Computed values

Ge4Si7C [R3], neutral Si vacancy (site 2 of 5), 24-atom cell, from the pure elements by DFT (r2SCAN) -> defect formation energy 2.42 eV
Ba2ScO4 [I4/mmm], (100) surface, 10.3 Å film by WC -> density of states within about 0.2 eV of the Fermi level 1.137 states/eV per atom